First-principles data

Formula	Space group	Case	Theory	Remark	Result
Al	Fm-3m	Br trapped at a vacancy, Br next to 12 Al	r2SCAN	not checked against measurements; the small cell strains the interstitial, raising its energy	vacancy trapping energy of interstitial bromine neglecting zero-point energy (positive when trapping is favorable) 3.44 eV; vacancy trapping energy of interstitial bromine with zero-point correction (positive when trapping is favorable) 3.46 eV
CW	#187	Br bound to the C vacancy, Br coordination: 6 W + 8 C	PBEsol on rescaled r2SCAN geometries	not checked against measurements; the small cell strains the interstitial, raising its energy	vacancy trapping energy of interstitial bromine neglecting zero-point energy (positive when trapping is favorable) 7.48 eV; Eb(Br–vacancy) for interstitial Br (positive = bound, incl. r²SCAN ZPE) 7.48 eV